DFT results

(Mg, Ta)-codoped t-HfO2 (P42/nmc) with dopants on 3.12% and 6.25% of cation sites, respectively, 0 GPa, Hf29Ta2MgO64 quasirandom supercell, single configuration
functional: r2SCAN+rVV10
remark: the tetragonal cell is distorted, and is tetragonal only on average
mass per unit volume: 10.374 g/cc

solid Ga(C9H15N2)2(Me) (C9H15N2 has SMILES CC(C)(C)NCc1ccc[n-]1), hypothetical molecular crystal isostructural with its aluminum counterpart, space group P21/c, 8 formula units per primitive cell
functional: rev-vdW-DF2
volumetric mass density: 1.283 g/cc
lattice parameter (unique axis): 14.769 Å

tungsten carbide (WC) [P-6m2, No. 187], randomly distributed substitutional Ru on W sites, W-site fraction 6%, overall site fraction 2.9/100
functional: PBEsol
mass per unit volume: 15.5 g/cc
ΔV/V0 vs. the defect-free crystal with equal site count (uncertainty ≥ 0.5 percentage points): -0.5 %

t-HfO2:Lu (P42/nmc) with 6.25% Lu on the cation sublattice and 1.56% charge-compensating V_O on the O sublattice, coherent with the (111) plane of the polar phase at 0% biaxial strain, in its own most stable orientation, one SQS supercell (Hf30Lu2O63)
functional: r2SCAN+rVV10
remark: the tetragonal cell is distorted, and is tetragonal only on average
mass per unit volume: 10.521 g/cc
effective polar phonon frequency ω_eff: 194 cm-1

Ru [P63/mmc, No. 194], randomly distributed substitutional S on Ru sites, 3.1 for every 100 atomic sites of the perfect crystal
functional: PBEsol
mass per unit volume: 12.4 g/cc
ΔV/V0 vs. the defect-free crystal with equal site count (uncertainty ≥ 0.5 percentage points): 0.2 %

tetragonal (P42/nmc) ZrO2 with Y on 6.25% of the cation sites and Mo on 3.12% of the cation sites, stress-free, one quasi-random Zr29Y2MoO64 cell
functional: r2SCAN+rVV10
mass per unit volume: 6.048 g/cc
effective polar phonon frequency ω_eff: 237 cm-1

RhAl intermetallic [Pm-3m, No. 221], randomly distributed substitutional F on Rh sites, Rh-site fraction 12%, overall site fraction 6.1/100
functional: PBEsol
remark: many defects may have changed form on relaxing
mass per unit volume: 7.52 g/cc
ΔV/V0 vs. the defect-free crystal with equal site count (uncertainty ≥ 0.5 percentage points): 0.7 %

Ta72Al18C10 in amorphous form, melt-quench model
functional: PBEsol
remark: a learned potential made the glass
gravimetric density: 13.9 g/cc

strontium-doped wurtzite Zn0.67Mg0.33O (16.7% of cation sites), 0 GPa, Zn24Mg16Sr8O48 quasirandom supercell, single configuration
functional: r2SCAN+rVV10
mass per unit volume: 4.619 g/cc
effective polar phonon frequency for E ⊥ c: 383 cm-1
effective polar phonon frequency parallel to c: 364 cm-1

Ru36Si54O10 in amorphous form, melt-quench model
functional: PBEsol
remark: its elements have begun to separate, so it may depend on the cell's size; a learned potential made the glass
gravimetric density: 6.32 g/cc

Ta48Ti12N40 in amorphous form, melt-quench model
functional: PBEsol
remark: one sample is partly crystalline; a learned potential made the glass
gravimetric density: 12.5 g/cc

CuAl2 intermetallic [I4/mcm, No. 140], randomly distributed substitutional W on Al sites, Al-site fraction 9%, overall site fraction 6.2/100
functional: PBEsol
mass per unit volume: 5.68 g/cc
ΔV/V0 vs. the defect-free crystal with equal site count (uncertainty ≥ 0.5 percentage points): -1.4 %